Task: estimate the DFT-HSE06 result for Al$_6$NiTi (C2).
Answer: DOS within ~0.4 eV of E$_F$ 0.297 states/eV per atom

Task: estimate the DFT (LDA) result for the (101) surface of BaZnSe2 (P42/m) (4.3 Å film).
Answer: EA 2.53 eV

Q: What does HISS give for Ag$_4$Zn$_4$Pt (Cm) (remark: doubtful: the cells may differ in a second way, such as a distortion that only some of them made, so their differences needn't come from the stated change)?
A: The DOS within ~0.4 eV of E$_F$ is 0.228 states/eV per atom.

Q: What does DSH give for HfScLuO$_5$ (Cmc2$_1$)?
A: The calculated largest energy gap near the Fermi level is 7.793 eV and the calculated energy gap between occupied and unoccupied states is 7.793 eV.

Q: What does BEEF-vdW give for the In$_4$AgLa$_5$ (110) surface (P4/mmm) (slab thickness = 10.4 Å)?
A: The workfunction is 3.08 eV.

Task: estimate the DFT-PBEsol result for the SnNi$_6$TeSe (100) surface (I4mm) (slab thickness = 3.7 Å).
Answer: workfunction 4.53 eV

Task: estimate the TM result for the (010) surface of TiW2NbO8 (Imm2) (3.4 Å film) (remark: doubtful).
Answer: DOS within ~0.2 eV of E$_F$ 0.481 states/eV per atom

Task: estimate the DFT-HSE06 result for the ZnHg$_4$Se$_4$Te (010) surface (Imm2) (slab thickness = 8.7 Å).
Answer: ionisation energy 5.54 eV

Q: What does DFT-PBEsol give for the (10-10) surface of V3Mo2Cr4 (P-3m1) (7.2 Å film)?
A: The DOS within ~0.2 eV of E$_F$ is 1.011 states/eV per atom.

Q: What does PET-OMAD-S (machine-learned potential) give for a neutral Sn vacancy defect in SnCs$_2$Br$_4$I$_2$ (I4/mmm) (relative to the pure elements, supercell of 36 atoms)?
A: The defect formation energy is 3.24 eV.

Task: estimate the N12 result for FePd8Cu2 (C2/m).
Answer: DOS within ~0.4 eV of E$_F$ 1.042 states/eV per atom, DOS spin polarization near E$_F$ -23.46 % and largest local magnetic moment (spin contribution) 3.162 μ_B

Q: What does r2SCAN+D3(BJ) give for a nanosheet of Pt$_4$S$_2$Se$_3$Te$_3$ (Cm) (2 monolayers)?
A: The calculated band-gap energy is 0.00 eV.

Q: What does DFT-PBEsol give for the Nb$_2$Zr$_2$CN$_3$ (11-20) surface (R3m) (slab thickness = 7.9 Å)?
A: The DOS within ~0.2 eV of E$_F$ is 0.460 states/eV per atom.

Q: What does HISS+SOC give for the PtSnO$_4$ (110) surface (I4$_1$md) (slab thickness = 4.6 Å)?
A: The calculated band-gap energy is 2.90 eV.

Q: What does r2SCAN+D3(BJ)-ATM give for Zn incorporated on the Al sublattice in AlCu$_2$BS$_4$ (I-4) (substitution level 1/4)?
A: The substitution energy is 1.40 eV.

Q: What does DFT-r2SCAN give for Ni incorporated on the Mn sublattice in PtCo$_3$Fe$_3$Mn (P4mm) (substitution level 1/4) (remark: not the ground state)?
A: The DOS within ~0.4 eV of E$_F$ is 0.793 states/eV per atom, the DOS spin polarization near E$_F$ is -61.12 %, the total spin moment per cell is 67 μ_B and the largest local magnetic moment (spin contribution) is 3.507 μ_B.

Experimentally, undoped CdSe0.4Te0.6 (alloy) has a band gap of 1.32 eV (minimum of gap versus composition).
Q: What does HSE12 give for a neutral Te-on-Se antisite in ordered CdSe$_{0.4}$Te$_{0.6}$ (Imm2) (30 atoms/cell)?
A: The calculated largest energy gap near the Fermi level is 1.681 eV and the calculated energy gap between occupied and unoccupied states is 1.681 eV.

Task: estimate the DFT-PBEsol result for the TaNiO$_4$ (110) surface (I4$_1$md) (slab thickness = 11.6 Å).
Answer: ionisation energy 7.08 eV

As measured, Ge3N4 (phase not stated) has a formation enthalpy of -15.1 kcal/mol (298 K).
Q: What does MACE-MPA-0 (machine-learned potential) give for alpha-Ge$_3$N$_4$?
A: The formation energy per atom is -0.11 eV atom⁻¹.

Q: What does DFT-r2SCAN give for the RhTiSi (100) surface (Pnma) (slab thickness = 6.2 Å)?
A: The DOS within ~0.2 eV of E$_F$ is 0.575 states/eV per atom.

Q: What does DFT-PBEsol give for Mn$_4$CoFe (P2$_1$/m) (remark: doubtful)?
A: The net magnetic moment μ is 0.06 μB per atom.

Q: What does DFT-PBEsol give for a neutral Ge vacancy defect in WV$_6$Ge (Pm-3) (32 atoms/cell)?
A: The DOS within ~0.4 eV of E$_F$ is 1.101 states/eV per atom.

Q: What does DFT-PBEsol give for Ag incorporated on the W sublattice in alpha-WP$_2$ (substitution level 1/12)?
A: The substitution energy is 3.39 eV.

Q: What does DFT-HSE06 give for the Ni$_3$Pd$_2$PtFe$_4$ (110) surface (P4mm) (slab thickness = 5.5 Å)?
A: The workfunction is 4.55 eV.

Q: What does HISS give for a neutral Se interstitial in Hg6ZnSe3Te4 (Cm) (42-atom cell)?
A: The calculated largest energy gap near the Fermi level is 0.394 eV and the calculated energy gap between occupied and unoccupied states is 0.394 eV.

Task: estimate the DFT-r2SCAN result for Cu incorporated on the Pd sublattice (8-fold site) in Al$_4$Pd$_3$Y$_2$Mg (P-4m2) (substitution level 1/12).
Answer: DOS within ~0.4 eV of E$_F$ 0.548 states/eV per atom

Q: What does DFT (LDA) give for SbAs$_3$Se$_6$ (Pmc2$_1$) (remark: doubtful: it includes the strain energy of another functional's geometry)?
A: The ΔE$_{mix}$ vs. Pnma Sb$_2$Se$_3$ and Pnma As$_2$Se$_3$ is 7.608 meV per atom.

Q: What does DFT-HSE06 give for a neutral Sr vacancy in Sr2Ir3CuGa4 (P-4m2) (30-atom cell)?
A: The DOS within ~0.4 eV of E$_F$ is 0.357 states/eV per atom.

Task: estimate the EAM (force field) result for the AgNiCo$_2$ (110) surface (P4mm) (slab thickness = 3.7 Å).
Answer: surface energy σ 1.58 J/m^2

Q: What does DFT-HSE06 give for a sheet of Hf2SnS5Se?
A: The calculated largest energy gap near the Fermi level is 1.626 eV and the calculated energy gap between occupied and unoccupied states is 1.626 eV.

Task: estimate the r2SCAN+rVV10 result for Mo$_2$P (I4/mcm).
Answer: DOS within ~0.4 eV of E$_F$ 0.676 states/eV per atom

Task: estimate the DFT-r2SCAN result for the (100) surface of La2Pd2In (P4/mbm) (3.9 Å film).
Answer: average nearest-neighbour interatomic distance 2.743 Å, film thickness (nucleus to nucleus) 2.788 Å and minimum interatomic distance 2.729 Å